[r2SCAN] 4H-ZnS (P63mc): computed band gap = 2.77 eV; vs observed: band gap 3.85 eV (4H)
[r2SCANh] In2Al4As5Bi (No. 156), (0001)-plane biaxial strain: -0.75%: computed band gap = 0.73 eV
[HSE12s] Co3AgAl4 (No. 123), at p = 3 GPa: computed band gap = 0.00 eV
[HSE06] Hf2GeSiO8 (No. 10), with the lattice vectors of Hf2SnSiO8: computed band gap = 3.15 eV
[r2SCAN] CrTi2SiC4 (No. 156): computed band gap = 0.00 eV
[MS1] Hf2V2SiGe (No. 63): computed band gap = 0.00 eV
[HSE06] Y2S3 (Fddd), +2% biaxial strain in the (001) plane, other dimensions held: computed band gap = 2.83 eV; vs observed: unstrained Y2S3 (monoclinic, P21/m): band gap 2.58 eV
[r2SCANh] C10H9BrClNO2 (No. 4), at p = 2 GPa: computed band gap = 4.75 eV